First-principles data

At the GGA-PBEsol level, Sr2ZnO2I2 [C2/m, monoclinic] shows an electron effective mass of 0.31 m_0. At the r2SCAN meta-GGA level, UCr2 [Fd-3m, cubic] shows a DOS near E_F (about ±0.2 eV) of 1.474 states/eV per atom. According to GGA-PBEsol, Mg2PbS3 [P-3m1, trigonal] has a hole eff. mass (directional harmonic avg.) of 0.396 m_0. At the PBEsol+DMFT level, Sn2TiSe3Te3 [P3m1, trigonal] shows a largest long-lived d-shell local moment in the paramagnetic state of 0.062 μ_B, a maximum equal-time d-shell moment of 1.514 μ_B and a m*/m_band of 1.053. At the r2SCAN meta-GGA level, ScPdSn [P-62m, hexagonal] (-1% uniaxial strain along [0001]) shows a unit-cell parameter a of 7.541 Å, a cell length c of 3.553 Å, a density of 7.691 g/cm3, an average nearest-neighbor distance ⟨d_NN⟩ of 2.804 Å, a shortest Pd–neighbor distance in the first coordination shell of 2.736 Å and a largest Pd–ligand distance in the first coordination shell of 2.947 Å. As measured, unstrained ScPdSn (Fe2P type, P-62m) has a = 7.471, c = 3.62 Å. At the GGA-PBEsol level, VWHf2C4 [R-3m, rhombohedral] shows an optical reflectivity at a wavelength of 589 nm of 46.20 %, a real part of the complex refractive index at 589 nm of 2.968, an extinction coefficient κ (λ = 589 nm) of 2.514, a real part of the complex refractive index at 193 nm of 2.177 and an extinction coefficient κ (λ = 193 nm) of 2.152. At the r2SCAN meta-GGA level, Na2AlH5 [P4/mmm, tetragonal] shows a hole eff. mass (directional harmonic avg.) of 0.947 m_0. According to r2SCAN meta-GGA, Sc2Co3Sn2 [R3m, rhombohedral] (on the lattice of Ti2Co3Sn2) has a DOS near E_F (about ±0.2 eV) of 0.594 states/eV per atom. At the rMS-RPBEl level, Cd4Ag4Bi3Sb [I4mm] shows a DOS near E_F (about ±0.4 eV) of 0.330 states/eV per atom. At the r2SCAN meta-GGA level, InGa6As3Sb4 [R3m, rhombohedral] (on the lattice of InGa6P3Sb4) shows an average nearest-neighbor distance ⟨d_NN⟩ of 2.527 Å and a ⟨d⟩ from the As site to its 4 NNs of 2.503 Å. According to rSCAN, TlCdCrI6 [P312, trigonal] has a net spin moment of 0.33 μB per atom. At the GGA-PBEsol level, Na2Ta2Se3S [P3m1, trigonal] (+2% biaxial strain in the (0001) plane, other dimensions held) shows a calculated lowest direct band-gap energy E_dir of 1.005 eV. According to PET-MAD-S 1.6 (machine-learned potential), C3Ge12Si [R3m] (remark: without LO-TO splitting) has a top zone-centre optical mode of 689 cm⁻¹. According to PBE0, MgPbSnTe3 [P3m1, trigonal] has an atomic volume of 31.0 Å^3/atom. According to GGA-PBEsol, RuCo2Ni [Cm, monoclinic] has a net spin moment of 0.73 μB per atom. According to HISS, W2TiVO8 [Cmmm, orthorhombic] (remark: not the ground state) has a net spin moment of 0.25 μB per atom.